Zn2Al2S2Se3 [P-3m1]; rev-vdW-DF2; lattice constant a 3.783 Å; lattice constant c 15.52 Å; density 4.193 g/cm³; mean distance to the nearest neighbour 2.374 Å
Ru6Al5Sn [Cmmm]; PET-MAD-S 1.6 (machine-learned potential); bulk modulus 198 GPa
FeTi2Si2 [Immm]; r2SCAN; volume 14 Å³/atom
LaPdGa2Si [I4mm]; HSE06; density of states within about 0.2 eV of the Fermi level 0.252 states/eV per atom
orthorhombic KCNS; PBEsol (remark: without LO-TO splitting); highest zone-center phonon 2061 cm-1
HfFe4Al8 [I4/mmm], under an applied pressure of 10 GPa; r2SCAN (remark: doubtful); orbital moment of the most magnetic element 0.044 μB
Hf2MnFe3 [R-3m]; r2SCAN; formation energy -0.2 eV/atom
MoFe3B4 [Pm]; PET-OMat-S (machine-learned potential); bulk modulus 237 GPa
HBr phase III, (001) in-plane biaxial strain of +2.4%, no out-of-plane cell relaxation; r²SCAN+D3(BJ); electron effective mass 0.40 m_e
FrAuCu2S2 [C2/m]; r2SCAN; elastic Debye temperature 122.7 K
C28H14Br2N4 [P-1]; HSE06+D3(BJ); calculated smallest direct gap 0.320 eV
RbVCl6 [C2/m]; BLYP+U (remark: doubtful); electron effective mass 2.34 m_e
MgBeSnPbAs4 [C2], C2-type ordering; PBEsol+D3(BJ) (remark: doubtful: it includes the strain energy of another functional's geometry); formation energy -0.1 eV/atom
PdN2F14 [I4/m], +3% (001) biaxial strain; PET-OMAD-S+D3(BJ) (machine-learned potential); energy relative to the unstrained cell 1.350 meV/atom; mean in-plane stress, positive in tension 0.496 GPa
La4Pd5In [P4/mmm]; HSE06; formation energy -0.8 eV/atom
FeCo3B4 [Pm]; PET-OMat-S (machine-learned potential); shear modulus (Hill average) 144.7 GPa; Young's modulus (Hill average) 372.3 GPa; Poisson's ratio (Hill average) 0.287; longitudinal speed of sound in a polycrystal 8.117 km/s; transverse speed of sound in a polycrystal 4.438 km/s; elastic Debye temperature 743.1 K